Calculated properties

We ran DFT-r2SCAN on Ni₂ZrAl (Fm3̄m, no. 225) and found that its bulk modulus is 164 GPa.

When Zr₅Si₃N (P6₃/mcm, no. 193) is calculated with DFT-r2SCAN, the elongation of the equilibrium shape is 1, the flatness of the equilibrium shape is 1.13, the share of the equilibrium shape on its main form of face is 47 %, the mean surface energy of the equilibrium shape is 1.99 J/m², the formation energy of a 5 nm particle is -0.905 eV per atom and the sphericity of the equilibrium shape is 0.96.

We ran DFT-HSE06 on SbS (P2₁/c, no. 14) and found that its calculated band gap is 1.79 eV.

When ZrSeS (P3m1) is calculated with DFT-HSE06, the calculated band gap is 1.35 eV. Experiment gives ZrSeS (P-3m1) a band gap of 1.46 eV (single crystal, n-type, approximate).

We ran DFT-r2SCAN on the (100) surface of PbLa3I3 (I4132) (remark: on (100), next to La) and found that its barrier to splitting adsorbed H2 in r2SCAN is 0.66 eV, its barrier to splitting gaseous H2 in r2SCAN is 0.435 eV, its energy of H2's fragments side by side in r2SCAN is -0.20 eV and its transition-state energy for splitting H2 in r2SCAN is 0.44 eV.

When Gd2SCl4 (C2/c) is calculated with DFT-r2SCAN, the shear modulus is 22 GPa and the Young's modulus is 59 GPa.

We ran DFT-r2SCAN on SrNi₄As₂ (P4₂/mnm, no. 136) and found that its density is 7.61 g/cm³, its energy above competing phases is 105 meV/atom, its cohesive energy is 4.17 eV/atom and its states at Fermi level is 0.84 per eV per atom.

When CaGa₂H₂ (P3̄m1, no. 164) is calculated with DFT-r2SCAN, the magnetic moment is 0.00 μB/atom.